Computed values

Formula & System & Functional & Remark & Minimum Ru–O bond length [angstrom] & Longest Ru-O bond distance [angstrom] & Shortest bond length Ru-Ru (to the surface) [Å] & Longest bond length Ru-Ru (to the surface) [Å] & Height above the topmost non-hydrogen atom of the adsorbate-free surface [angstrom] \\
\hline
clean Ru(0001) & Ru atom (bonded to 5 O, and to 2 Ru of the surface) of intact adsorbed Ru(acac)3, adsorbate coverage of 0.63 per nm² & r²SCAN+rVV10 & partly dissociated, with a bond stretched by over 18% & 1.98 & 2.12 & 2.62 & 2.63 & 2.2 \\